At the r2SCAN level, GaSn$_{3}$ (No. 63) shows a D$_{calc}$ of 6.67 g/cm3.
According to r2SCAN, A15 Ti3Ir (Pm-3n) has a D$_{calc}$ of 8.90 g/cm3.
According to r²SCAN+rVV10, BaAg$_{2}$Se$_{2}$ (No. 164) (remark: elastically unstable) has a D$_{calc}$ of 6.48 g/cm3.
At the r²SCAN+rVV10 level, V$_{5}$Te$_{8}$ (No. 164) shows a D$_{calc}$ of 6.48 g/cm3.
At the r2SCAN level, Ba2Pt4Ge3Sb (P-4m2) shows a D$_{calc}$ of 10.6 g/cm3.
At the r2SCAN level, Mg$_{3}$Sn$_{2}$O$_{7}$ (No. 36) shows a D$_{calc}$ of 5.30 g/cm3.
According to r2SCAN, Y$_{3}$Co$_{7}$Si$_{2}$ (No. 166) has a D$_{calc}$ of 6.99 g/cm3.
According to r2SCAN, Ag5Sc2F12 (C2/m) (remark: elastically unstable) has a D$_{calc}$ of 5.50 g/cm3.